Calculated properties

At the r2SCAN level, orthorhombic YAlO3 (temperature: 600) shows a c-axis κ_lat at 600 K from first-principles Boltzmann transport (r²SCAN) of 6.15 W/m-K.

At the r2SCAN level, orthorhombic MgSnAsP in No. 24 (temperature: 600) shows a c-axis κ_lat at 600 K from first-principles Boltzmann transport (r²SCAN) of 6.22 W/m-K.

At the r2SCAN level, MgAl2O4 spinel in Fd-3m (temperature: 600) shows a c-axis κ_lat at 600 K from first-principles Boltzmann transport (r²SCAN) of 15.42 W/m-K.